Compound	Space group	System	Theory	Remark	Surface energy [J/m2]
tetragonal InSnBi (1 0 0) surface	I4mm, tetragonal	3.6 Å film	PET-OMat-S (machine-learned potential)	-	0.32
tetragonal Nb2Co2In (1 0 0) surface	P4/mbm, tetragonal	10.5 Å film	PET-OMat-S (machine-learned potential)	-	1.94
orthorhombic CdZn4S2Se3 (1 0 0) surface	Imm2, orthorhombic	3.9 Å film	r2SCAN+D3(BJ)-ATM	doubtful: it includes the strain energy of another functional's geometry	0.45
trigonal Mg2Sc3Pd4 (0001) surface	P-3m1, trigonal	8.7 Å film	BEEF-vdW	doubtful: it includes the strain energy of another functional's geometry	1.00
orthorhombic KGaH2 (0 0 1) surface	Cmcm, orthorhombic	13.5 Å film	DFT (r2SCAN)	-	0.62
tetragonal Na2MgSnSe4 (1 0 0) surface	I-4, tetragonal	17.2 Å film	DFT (PBEsol)	-	0.32
trigonal HgBiAs (11-20) surface	P3m1, trigonal	4.1 Å film	r2SCAN+SOC	doubtful: it includes the strain energy of another functional's geometry	0.18
orthorhombic InAlAsSb (1 1 0) surface	Pmn2_1, orthorhombic	11.2 Å film	hybrid DFT (HSE06)	-	0.50